Calculated properties

We ran GFN1-xTB (tight binding) on B$_4$GaP$_5$ [Cm] (+2.4% shear strain between [001] and [010]) and found that its average electron effective mass is 0.43 m0.

When HInO$_2$ [Pmn2$_1$] (-3.6% biaxial strain in the (001) plane) is calculated with r²SCAN+D4, the average electron effective mass is 0.27 m0.